DFT results

isolated neutral H–Mg diatomic system, energies in the center-of-mass system, collision at zero impact parameter, lowest state found by scalar-relativistic r²SCAN (remark: not checked against measurements) → distance of closest approach (at 1 eV) 1.187 Å, distance of closest approach (at 3 eV) 1.071 Å, distance of closest approach (at 10 eV) 0.856 Å, distance of closest approach (at 30 eV) 0.591 Å, distance of closest approach (at 100 eV) 0.3435 Å, distance of closest approach (at 300 eV) 0.2043 Å
isolated neutral Pd–Ta diatomic system, energies in the center-of-mass system, collision at zero impact parameter, lowest state found by scalar-relativistic CCSD(T) (remark: not checked against measurements; lacks spin-orbit coupling, which matters here) → distance of closest approach (at 1 eV) 1.800 Å, distance of closest approach (at 3 eV) 1.728 Å, distance of closest approach (at 10 eV) 1.587 Å, distance of closest approach (at 30 eV) 1.405 Å, distance of closest approach (at 100 eV) 1.169 Å
an isolated pair of neutral Xe and Pt atoms, lowest electronic state found, head-on collision, by centre-of-mass energy by scalar-relativistic PBE0 (remark: not checked against measurements; lacks spin-orbit coupling, which matters here) → distance of closest approach (at 1 eV) 2.084 Å, distance of closest approach (at 3 eV) 1.961 Å, distance of closest approach (at 10 eV) 1.764 Å, distance of closest approach (at 30 eV) 1.541 Å, distance of closest approach (at 100 eV) 1.274 Å
isolated neutral H–Co diatomic system, energies in the center-of-mass system, collision at zero impact parameter, lowest state found by scalar-relativistic CCSD(T) (remark: not checked against measurements; less sure, as one determinant describes the pair poorly) → distance of closest approach (at 1 eV) 1.044 Å
isolated neutral S–Cs diatomic system, energies in the center-of-mass system, collision at zero impact parameter, lowest state found by scalar-relativistic CCSD(T) (remark: not checked against measurements) → distance of closest approach (at 1000 eV) 0.587 Å
isolated neutral Na–Ca diatomic system, energies in the center-of-mass system, collision at zero impact parameter, lowest state found by scalar-relativistic LDA (remark: not checked against measurements) → distance of closest approach (at 1000 eV) 0.4049 Å, distance of closest approach (at 3000 eV) 0.2463 Å
isolated neutral Ar–Ge diatomic system, energies in the center-of-mass system, collision at zero impact parameter, lowest state found by scalar-relativistic Hartree-Fock (remark: not checked against measurements) → distance of closest approach (at 1000 eV) 0.519 Å, distance of closest approach (at 3000 eV) 0.3452 Å
isolated neutral Sn–Hf diatomic system, energies in the center-of-mass system, collision at zero impact parameter, lowest state found by scalar-relativistic PBE0 (remark: not checked against measurements; lacks spin-orbit coupling, which matters here) → distance of closest approach (at 1 eV) 2.071 Å, distance of closest approach (at 3 eV) 1.971 Å, distance of closest approach (at 10 eV) 1.774 Å, distance of closest approach (at 30 eV) 1.531 Å, distance of closest approach (at 100 eV) 1.238 Å
isolated neutral Zn–Cd diatomic system, energies in the center-of-mass system, collision at zero impact parameter, lowest state found by scalar-relativistic MP2 (remark: not checked against measurements) → distance of closest approach (at 1 eV) 2.236 Å, distance of closest approach (at 3 eV) 1.957 Å, distance of closest approach (at 10 eV) 1.652 Å, distance of closest approach (at 30 eV) 1.387 Å, distance of closest approach (at 100 eV) 1.113 Å
isolated neutral Ba–Au diatomic system, energies in the center-of-mass system, collision at zero impact parameter, lowest state found by scalar-relativistic PBE0 (remark: not checked against measurements) → distance of closest approach (at 1 eV) 2.093 Å, distance of closest approach (at 3 eV) 1.990 Å, distance of closest approach (at 10 eV) 1.792 Å, distance of closest approach (at 30 eV) 1.555 Å, distance of closest approach (at 100 eV) 1.279 Å, distance of closest approach (at 300 eV) 1.035 Å
an isolated pair of neutral F and Ta atoms, lowest electronic state found, head-on collision, by centre-of-mass energy by scalar-relativistic CCSD(T) (remark: not checked against measurements; lacks spin-orbit coupling, which matters here) → distance of closest approach (at 1 eV) 1.381 Å, distance of closest approach (at 3 eV) 1.343 Å, distance of closest approach (at 10 eV) 1.250 Å, distance of closest approach (at 30 eV) 1.101 Å, distance of closest approach (at 100 eV) 0.887 Å
isolated neutral C–W diatomic system, energies in the center-of-mass system, collision at zero impact parameter, lowest state found by scalar-relativistic PBE0 (remark: not checked against measurements) → distance of closest approach (at 300 eV) 0.639 Å, distance of closest approach (at 1000 eV) 0.4387 Å, distance of closest approach (at 3000 eV) 0.2916 Å
isolated neutral Ge–La diatomic system, energies in the center-of-mass system, collision at zero impact parameter, lowest state found by scalar-relativistic Hartree-Fock (remark: not checked against measurements) → distance of closest approach (at 1 eV) 2.203 Å, distance of closest approach (at 3 eV) 2.033 Å, distance of closest approach (at 10 eV) 1.776 Å, distance of closest approach (at 30 eV) 1.503 Å, distance of closest approach (at 100 eV) 1.188 Å, distance of closest approach (at 300 eV) 0.915 Å
isolated neutral Ba–Tl diatomic system, energies in the center-of-mass system, collision at zero impact parameter, lowest state found by scalar-relativistic r²SCAN (remark: not checked against measurements) → distance of closest approach (at 300 eV) 1.053 Å, distance of closest approach (at 1000 eV) 0.790 Å, distance of closest approach (at 3000 eV) 0.580 Å
isolated neutral Nb–Ta diatomic system, energies in the center-of-mass system, collision at zero impact parameter, lowest state found by scalar-relativistic CCSD(T) (remark: not checked against measurements; lacks spin-orbit coupling, which matters here) → distance of closest approach (at 1 eV) 1.688 Å, distance of closest approach (at 3 eV) 1.640 Å, distance of closest approach (at 10 eV) 1.527 Å, distance of closest approach (at 30 eV) 1.367 Å, distance of closest approach (at 100 eV) 1.146 Å
isolated neutral Si–Cu diatomic system, energies in the center-of-mass system, collision at zero impact parameter, lowest state found by scalar-relativistic r²SCAN (remark: not checked against measurements) → distance of closest approach (at 1 eV) 1.607 Å, distance of closest approach (at 3 eV) 1.522 Å, distance of closest approach (at 10 eV) 1.340 Å, distance of closest approach (at 30 eV) 1.119 Å, distance of closest approach (at 100 eV) 0.879 Å, distance of closest approach (at 300 eV) 0.680 Å
isolated neutral Zn–Sn diatomic system, energies in the center-of-mass system, collision at zero impact parameter, lowest state found by scalar-relativistic CCSD(T) (remark: not checked against measurements) → distance of closest approach (at 1 eV) 2.055 Å, distance of closest approach (at 3 eV) 1.883 Å, distance of closest approach (at 10 eV) 1.632 Å, distance of closest approach (at 30 eV) 1.380 Å, distance of closest approach (at 100 eV) 1.112 Å, distance of closest approach (at 300 eV) 0.879 Å
isolated neutral Al–Ca diatomic system, energies in the center-of-mass system, collision at zero impact parameter, lowest state found by scalar-relativistic LDA (remark: not checked against measurements) → distance of closest approach (at 1000 eV) 0.4245 Å, distance of closest approach (at 3000 eV) 0.2636 Å
an isolated pair of neutral H and Re atoms, lowest electronic state found, head-on collision, by centre-of-mass energy by scalar-relativistic ωB97M-V (remark: not checked against measurements) → distance of closest approach (at 300 eV) 0.3708 Å, distance of closest approach (at 1000 eV) 0.2231 Å, distance of closest approach (at 3000 eV) 0.1294 Å
isolated neutral Be–Y diatomic system, energies in the center-of-mass system, collision at zero impact parameter, lowest state found by scalar-relativistic r²SCAN (remark: not checked against measurements) → distance of closest approach (at 1 eV) 1.914 Å, distance of closest approach (at 3 eV) 1.685 Å, distance of closest approach (at 10 eV) 1.332 Å, distance of closest approach (at 30 eV) 1.059 Å, distance of closest approach (at 100 eV) 0.780 Å, distance of closest approach (at 300 eV) 0.543 Å
isolated neutral H–Cs diatomic system, energies in the center-of-mass system, collision at zero impact parameter, lowest state found by scalar-relativistic CCSD(T) (remark: not checked against measurements) → distance of closest approach (at 1 eV) 1.596 Å, distance of closest approach (at 3 eV) 1.428 Å, distance of closest approach (at 10 eV) 1.141 Å, distance of closest approach (at 30 eV) 0.856 Å, distance of closest approach (at 100 eV) 0.580 Å, distance of closest approach (at 300 eV) 0.3731 Å
pair of neutral Ag atoms in vacuum, energies in the center-of-mass system, collision at zero impact parameter, lowest state found by scalar-relativistic Hartree-Fock (remark: not checked against measurements) → distance of closest approach (at 1 eV) 2.167 Å, distance of closest approach (at 3 eV) 1.998 Å, distance of closest approach (at 10 eV) 1.758 Å, distance of closest approach (at 30 eV) 1.512 Å, distance of closest approach (at 100 eV) 1.216 Å, distance of closest approach (at 300 eV) 0.952 Å
isolated neutral Zn–Ir diatomic system, energies in the center-of-mass system, collision at zero impact parameter, lowest state found by scalar-relativistic Hartree-Fock (remark: not checked against measurements) → distance of closest approach (at 300 eV) 0.882 Å, distance of closest approach (at 1000 eV) 0.660 Å, distance of closest approach (at 3000 eV) 0.4873 Å
isolated neutral Ag–Cs diatomic system, energies in the center-of-mass system, collision at zero impact parameter, lowest state found by scalar-relativistic r²SCAN (remark: not checked against measurements) → distance of closest approach (at 1000 eV) 0.729 Å, distance of closest approach (at 3000 eV) 0.527 Å
isolated neutral O–Cd diatomic system, energies in the center-of-mass system, collision at zero impact parameter, lowest state found by scalar-relativistic ωB97M-V (remark: not checked against measurements) → distance of closest approach (at 1 eV) 1.591 Å, distance of closest approach (at 3 eV) 1.492 Å, distance of closest approach (at 10 eV) 1.322 Å, distance of closest approach (at 30 eV) 1.122 Å, distance of closest approach (at 100 eV) 0.877 Å, distance of closest approach (at 300 eV) 0.663 Å
an isolated pair of neutral H and Ar atoms, lowest electronic state found, head-on collision, by centre-of-mass energy by scalar-relativistic r²SCAN (remark: not checked against measurements) → distance of closest approach (at 1 eV) 1.628 Å, distance of closest approach (at 3 eV) 1.257 Å, distance of closest approach (at 10 eV) 0.894 Å, distance of closest approach (at 30 eV) 0.655 Å, distance of closest approach (at 100 eV) 0.4357 Å, distance of closest approach (at 300 eV) 0.2564 Å
isolated neutral Mg–Ag diatomic system, energies in the center-of-mass system, collision at zero impact parameter, lowest state found by scalar-relativistic CCSD(T) (remark: not checked against measurements) → distance of closest approach (at 1 eV) 1.947 Å, distance of closest approach (at 3 eV) 1.774 Å, distance of closest approach (at 10 eV) 1.516 Å, distance of closest approach (at 30 eV) 1.264 Å, distance of closest approach (at 100 eV) 0.998 Å, distance of closest approach (at 300 eV) 0.748 Å
isolated neutral Si–In diatomic system, energies in the center-of-mass system, collision at zero impact parameter, lowest state found by scalar-relativistic r²SCAN (remark: not checked against measurements) → distance of closest approach (at 1 eV) 1.903 Å, distance of closest approach (at 3 eV) 1.781 Å, distance of closest approach (at 10 eV) 1.561 Å, distance of closest approach (at 30 eV) 1.302 Å, distance of closest approach (at 100 eV) 1.018 Å, distance of closest approach (at 300 eV) 0.789 Å
an isolated pair of neutral K and Ta atoms, lowest electronic state found, head-on collision, by centre-of-mass energy by scalar-relativistic ωB97M-V (remark: not checked against measurements) → distance of closest approach (at 300 eV) 0.839 Å, distance of closest approach (at 1000 eV) 0.602 Å, distance of closest approach (at 3000 eV) 0.428 Å
isolated neutral C–Sb diatomic system, energies in the center-of-mass system, collision at zero impact parameter, lowest state found by scalar-relativistic CCSD(T) (remark: not checked against measurements) → distance of closest approach (at 1000 eV) 0.4299 Å, distance of closest approach (at 3000 eV) 0.2731 Å
isolated neutral Na–Mg diatomic system, energies in the center-of-mass system, collision at zero impact parameter, lowest state found by scalar-relativistic ωB97M-V (remark: not checked against measurements) → distance of closest approach (at 1 eV) 2.295 Å, distance of closest approach (at 3 eV) 1.870 Å, distance of closest approach (at 10 eV) 1.361 Å, distance of closest approach (at 30 eV) 1.046 Å, distance of closest approach (at 100 eV) 0.789 Å, distance of closest approach (at 300 eV) 0.541 Å
isolated neutral Li–Mo diatomic system, energies in the center-of-mass system, collision at zero impact parameter, lowest state found by scalar-relativistic LDA (remark: not checked against measurements) → distance of closest approach (at 1000 eV) 0.3158 Å, distance of closest approach (at 3000 eV) 0.1822 Å